{"formula": "MnNbTaB4", "sg": "Imm2, orthorhombic", "xc": "DFT-r2SCAN", "average QTAIM charge of Ta [e]": 1.30, "average QTAIM charge of Nb [e]": 1.47, "average QTAIM charge of Mn [e]": 0.63, "average QTAIM charge of B [e]": -0.85}
{"formula": "Cd2Na14O9", "sg": "P-3, trigonal", "xc": "DFT-r2SCAN", "average QTAIM charge of Na [e]": 0.83, "average QTAIM charge of Cd [e]": 0.98, "average QTAIM charge of O [e]": -1.51}
{"formula": "GaYb3C", "sg": "Pm-3m, cubic", "xc": "DFT-r2SCAN", "average QTAIM charge of Yb [e]": 1.35, "average QTAIM charge of Ga [e]": -1.95, "average QTAIM charge of C [e]": -2.11}
{"formula": "MoSn2KF8", "sg": "P-1, triclinic", "xc": "r2SCAN+U", "average QTAIM charge of K [e]": 0.91, "average QTAIM charge of Sn [e]": 1.60, "average QTAIM charge of Mo [e]": 2.18, "average QTAIM charge of F [e]": -0.79}
{"formula": "SnGa12Zn6", "sg": "R-3m, rhombohedral", "xc": "DFT-r2SCAN", "average QTAIM charge of Zn [e]": 0.05, "average QTAIM charge of Ga [e]": -0.02, "average QTAIM charge of Sn [e]": -0.06}
{"formula": "Mn2GeTe2F2", "sg": "P-4m2, tetragonal", "xc": "DFT-r2SCAN", "average QTAIM charge of Mn [e]": 1.36, "average QTAIM charge of Ge [e]": 0.41, "average QTAIM charge of Te [e]": -0.71, "average QTAIM charge of F [e]": -0.86}
{"formula": "Na2CrTi3P6O24", "sg": "P1, triclinic", "xc": "r2SCAN+U", "average QTAIM charge of Na [e]": 0.91, "average QTAIM charge of Cr [e]": 2.23, "average QTAIM charge of Ti [e]": 2.52, "average QTAIM charge of P [e]": 3.91, "average QTAIM charge of O [e]": -1.46}
{"formula": "Mo3V4Nb2", "sg": "C2/m, monoclinic", "xc": "DFT-r2SCAN", "average QTAIM charge of Nb [e]": 0.25, "average QTAIM charge of V [e]": 0.45, "average QTAIM charge of Mo [e]": -0.76}